Calculated properties

PBEsol+DMFT gives tetragonal PdNi₄Cu₄ (space group I4/mmm, #139) a largest screened d-shell local moment in the paramagnetic phase of 0.330 μB, a max. d-shell μ_inst of 1.012 μB and a mass enhancement m*/m of 2.232.
PBEsol+DMFT gives triclinic TiW₇O₁₆ (space group P1, #1) a largest screened d-shell local moment in the paramagnetic phase of 0.178 μB, a max. d-shell μ_inst of 1.251 μB and a mass enhancement m*/m of 1.054.
PBEsol+DMFT predicts that tetragonal Co₂NiGa (space group P4/mmm, #123) has a largest screened d-shell local moment in the paramagnetic phase of 0.862 μB, a max. d-shell μ_inst of 1.590 μB and a mass enhancement m*/m of 2.372.
PBEsol+DMFT gives monoclinic Pd₂NiSi₄ (space group C2/m, #12) a largest screened d-shell local moment in the paramagnetic phase of 0.024 μB, a max. d-shell μ_inst of 0.971 μB and a mass enhancement m*/m of 1.039.
PBEsol+DMFT predicts that tetragonal YMn₂Ge₂(1 0 0) surface (space group I4/mmm, #139) (film thickness 3.9 Å) has a largest screened d-shell local moment in the paramagnetic phase of 3.093 μB and a max. d-shell μ_inst of 3.342 μB.
PBEsol+DMFT predicts that a (100) thin film of Pt₄Ni₄Ga (thickness t ≈ 8 Å (ordered-cell indices), Fe substitution at the outermost Ni sites) has a largest screened d-shell local moment in the paramagnetic phase of 2.718 μB and a max. d-shell μ_inst of 2.875 μB.
PBEsol+DMFT gives rhombohedral PtFeO₂(11-20) surface (space group R-3m, #166) (film thickness 5.6 Å) a largest screened d-shell local moment in the paramagnetic phase of 4.716 μB and a max. d-shell μ_inst of 4.744 μB.
PBEsol+DMFT predicts that tetragonal Hf₂ZrNbN₄ (space group P4/mmm, #123) has a largest screened d-shell local moment in the paramagnetic phase of 0.163 μB and a max. d-shell μ_inst of 1.617 μB.
PBEsol+DMFT predicts that Hf2ZrV2Se10 (space group C2/m) has a largest screened d-shell local moment in the paramagnetic phase of 1.167 μB and a max. d-shell μ_inst of 2.038 μB.
PBEsol+DMFT predicts that orthorhombic Fe₅Pt₄Ni(1 1 0) surface (space group Pmmm, #47) (film thickness 4.3 Å) has a largest screened d-shell local moment in the paramagnetic phase of 2.923 μB and a max. d-shell μ_inst of 3.038 μB.
PBEsol+DMFT gives hexagonal Zr₂Fe₃Si(10-10) surface (space group P6₃/mmc, #194) (film thickness 8.5 Å) a largest screened d-shell local moment in the paramagnetic phase of 2.134 μB and a max. d-shell μ_inst of 2.474 μB.
PBEsol+DMFT predicts that Pd incorporated on the Sc sublattice (Pd_Sc) in rock-salt ScS (space group Fm-3m, #225) (site fraction 1/16) has a largest screened d-shell local moment in the paramagnetic phase of 0.006 μB and a max. d-shell μ_inst of 0.691 μB.
PBEsol+DMFT gives a neutral Al-on-Cr antisite in Mn2Cr3AlSe8 (space group R-3m) (28-atom cell) a largest screened d-shell local moment in the paramagnetic phase of 4.758 μB and a max. d-shell μ_inst of 4.785 μB.
PBEsol+DMFT gives tetragonal Fe₄Pt(1 1 0) surface (space group I4/m, #87) (film thickness 4.6 Å) a largest screened d-shell local moment in the paramagnetic phase of 2.822 μB and a max. d-shell μ_inst of 2.933 μB.
PBEsol+DMFT predicts that tetragonal Rh₃CoAl₄ (space group P4/mmm, #123) has a largest screened d-shell local moment in the paramagnetic phase of 0.260 μB and a max. d-shell μ_inst of 1.357 μB.
PBEsol+DMFT predicts that tetragonal Sc₂NiIn (space group P4/mmm, #123) has a largest screened d-shell local moment in the paramagnetic phase of 0.046 μB, a max. d-shell μ_inst of 1.016 μB and a mass enhancement m*/m of 1.089.
PBEsol+DMFT gives C substituting for B (9-fold site) in Fe3B4 (space group Immm) (1 in 20) a largest screened d-shell local moment in the paramagnetic phase of 0.954 μB and a max. d-shell μ_inst of 1.900 μB.
PBEsol+DMFT gives S incorporated on the O sublattice (S_O) in tetragonal NiRh₂O₄ (space group I4₁/amd, #141) (site fraction 1/16) a largest screened d-shell local moment in the paramagnetic phase of 1.922 μB and a max. d-shell μ_inst of 1.956 μB.
PBEsol+DMFT gives orthorhombic RuN₂ (space group Pnnm, #58) a largest screened d-shell local moment in the paramagnetic phase of 0.134 μB, a max. d-shell μ_inst of 1.467 μB and a mass enhancement m*/m of 1.185.
PBEsol+DMFT predicts that hexagonal Mg₁₄CrGa (space group P-6m2, #187) has a largest screened d-shell local moment in the paramagnetic phase of 4.137 μB and a max. d-shell μ_inst of 4.225 μB.
PBEsol+DMFT predicts that Ti4Ag2Al9Fe (space group Cm) (close pair) has a largest screened d-shell local moment in the paramagnetic phase of 2.049 μB and a max. d-shell μ_inst of 2.432 μB.
PBEsol+DMFT gives monoclinic Zr₂CoS₄(0 1 0) surface (space group Cm, #8) (film thickness 7.2 Å) a largest screened d-shell local moment in the paramagnetic phase of 1.711 μB and a max. d-shell μ_inst of 1.882 μB.
PBEsol+DMFT predicts that Pd incorporated on the Al sublattice (Pd_Al) in chalcopyrite AgAlS₂ (site fraction 1/8) has a largest screened d-shell local moment in the paramagnetic phase of 0.278 μB and a max. d-shell μ_inst of 0.861 μB.
PBEsol+DMFT gives trigonal Ti₃MoAl₂ (space group P-3m1, #164) a largest screened d-shell local moment in the paramagnetic phase of 0.120 μB, a max. d-shell μ_inst of 1.681 μB and a mass enhancement m*/m of 1.177.